First-principles data

According to r2SCAN+SOC, La3 Lu1 S3 Se3 Y2 in Cm, monoclinic has a formation energy of -2.24 eV/atom. According to PET-OMAD-S+D3(BJ) (machine-learned potential), Ca2CuO2Cl in R-3m has a mean atomic volume of 17.1 Å³ per atom. According to r²SCAN, Fe2Ni3Cu in P4/mmm has a formation energy of -0.05 eV/atom. At the SG4 level, CaMgZn2Al in I-4m2 shows a formation energy of -0.18 eV/atom.